DFT (r2SCAN) run on BaMgAu4In2 (space group R-3m) finished: nearest neighbours (Au–In) = 2.79 Å, nearest neighbours (Mg–Au) = 2.81 Å, nearest neighbours (Ba–Au) = 3.42 Å